Compound; Symmetry; System; Method; Result
CsCuC2; P4/mmm; -; DFT (r2SCAN); median photon energy of the optical transitions 4.733 eV
Ba1 Mn1 P2 V1; I4̄m2; -; SevenNet-l3i5 (machine-learned potential); average volume per atom 19.3 Å³ per atom
Ga4 Pd3 Sr2 Zn1; P4̄m2; -; DFT (r2SCAN); lowest ω_opt(Γ) (< 0 if imaginary) 36.03 cm⁻¹
Ag3SO3F3; R3; -; DFT (r2SCAN); ΔHf -1.02 eV/atom
Cu1 Nb1 Ni1; Pma2; -; SOGGA; N(E) within ~0.4 eV of EF 1.303 states/eV per atom
SiI3At; Pmn21; -; rev-vdW-DF2; ΔHf -0.59 eV/atom
Cd2 Fe3 Ti1; P4/mmm; -; PET-OMat-S (machine-learned potential); "elastic stiffness coefficient c44 64.86 GPa; ν_VRH 0.326; polycrystalline longitudinal elastic wave velocity vl 4.125 km/s; transverse acoustic velocity vT in polycrystalline form 2.096 km/s; Debye temperature ΘD from the average sound velocity 281.3 K"
Hf2 N5 Nb1 Ti2; R3̄m; -1.2% biaxial strain in the (0001) plane; DFT (r2SCAN); out-of-plane strain normal to (0001) 0.948 %
Cd2 S1 Sn2 Te3; P4/mmm; -; PET-OMAD-S (machine-learned potential); ΔHf -0.30 eV/atom
B2 C1 Se1; I4̄2d; on the lattice of B2CS; mBEEF; electron band mass 0.32 m_0
In2 S2 Se1 Te1 Zn1; P1; -; DFT (r2SCAN); calculated minimum direct band gap 1.433 eV
Ag1 As2 Cu1 Ga4 Te4; C222; -; hybrid DFT (HSE06); calculated minimum direct band gap 0.711 eV
Ag1 As1 Na2 S4; Pmn2₁; -; DFT (PBEsol); direction-averaged hole mass mh (harmonic mean) 1.093 m_0
S2 Se4 W3; P3m1; +1.5% uniaxial strain along [11-20]; HSE06+D3; "calculated minimum direct band gap 1.156 eV; direction-averaged hole mass mh (harmonic mean) 0.792 m_0; energy difference ΔE with respect to the unstrained lattice 2.413 meV atom⁻¹; stress along the uniaxial loading direction (positive for tension) 3.050 GPa"
MgAl2Te4; I422; at 4 GPa; HSEsol; calculated minimum direct band gap 0.426 eV
As1 Ca1 N1 Pb2; P4/mmm; -; DFT (PBEsol); N(E) within ~0.2 eV of EF 0.374 states/eV per atom
Al1 As1 P1 Tl1; Pmm2; on the lattice of InAlPAs; GW (G₀W₀@HSE06); calculated minimum direct band gap 1.030 eV
Mn5 Pd1; Pmmm; -; SevenNet-l3i5 (machine-learned potential); average volume per atom 12.2 Å³ per atom
Zr2Cu3AgSn4; C222; -; DFT (r2SCAN); average volume per atom 19.7 Å³ per atom
Ag1 Ge2 P3; Imm2; -; DFT-LDA; "N(E) within ~0.2 eV of EF 0.124 states/eV per atom; Hill-averaged shear modulus GH 39.33 GPa; VRH Young's modulus 101.9 GPa; ν_VRH 0.295; polycrystalline longitudinal elastic wave velocity vl 5.328 km/s; transverse acoustic velocity vT in polycrystalline form 2.873 km/s"
C4 Ge1 Si4 Sn1; Cm; -; LAK; N(E) within ~0.2 eV of EF 0.057 states/eV per atom
Co1 Ga1 V2; Ama2; -; DFT (r2SCAN); "crystal density 7.685 g/cc; average nearest-neighbour interatomic distance 2.343 angstrom; unit-cell parameter a 4.564 angstrom; cell parameter along the b axis 6.611 angstrom; c-axis lattice parameter 6.604 angstrom; average distance from the Co site to its 14 nearest neighbors 2.693 angstrom"
Ti3Ru2Cu; P-3m1; -; MACE-MPA-0 (machine-learned potential); average volume per atom 14.5 Å³ per atom
Ti2IrPtNi2Tl2; P-4m2; -; hybrid DFT (HSE06); N(E) within ~0.2 eV of EF 0.576 states/eV per atom